Calculated properties

ωB97M-V/SMD//B3LYP-D4 with no outer waters run on aqueous [NbO(C4H4O6)(OH)2]⁻, distorted octahedral, singlet, ligand bound by 1 alcohol OH and 2 carboxyl O, protonated at alcohol O and coordinated alcohol O; ligand, in any protonation state: L-tartrate finished: Nb–O(carboxy) WBI = 0.43, Wiberg bond order from Nb to the ligand's alcohol OH = 0.16, WBI(Nb–O_oxo) = 1.83, smallest WBI between Nb and coordinated OH⁻ = 0.83, max. WBI(Nb–OH) = 0.85